DFT results

cubic zinc hexafluorozirconate by DFT (PBE) -> bulk modulus 79 GPa
Ta3Sn2RbO10 [Amm2] by r2SCAN meta-GGA -> bulk modulus 92 GPa
Ti3ZrSi8 [Pmm2] by r2SCAN meta-GGA -> bulk modulus 135 GPa
SnSbAs2 [R-3m] by r2SCAN meta-GGA -> bulk modulus 72 GPa